Q: What does r²SCAN, for one domain at 0 K give for HInS2 (space group Pmn2_1)?
A: The abs(d33) is 16.8 pC/N.

Q: What does r2SCAN meta-GGA give for CoH5LiZr (space group Imm2)?
A: The net magnetization is 0.00 μB per atom.

Q: What does r²SCAN+rVV10 give for beryllium monosulfide (space group P6_3mc)?
A: The V/N is 14.3 Å³/atom.

Q: What does r²SCAN+rVV10 give for Sr2Pb3In6Te5 (space group P4/mmm)?
A: The density is 6.83 g/cm3, the cohesive energy is 3.23 eV atom⁻¹ and the N(EF) is 0.221 per eV per atom.

Task: estimate the HSE06 hybrid DFT result for Rb2Pb2O3 (space group R-3m).
Answer: calculated VBM–CBM gap 2.30 eV

Task: estimate the r²SCAN+rVV10 result for CdRbSb (space group P-6m2).
Answer: density 4.80 g/cm3, energy relative to competing phases 27 meV/atom and cohesive energy 2.13 eV atom⁻¹

Q: What does r2SCAN meta-GGA give for ReSb2Zr6 (space group P-62m) (remark: the magnetic order is undecided)?
A: The net magnetization is 0.07 μB per atom.

Q: What does rev-vdW-DF2 give for GeMo2Te5 (space group P3m1)?
A: The formation energy from the elements is -0.15 eV atom⁻¹.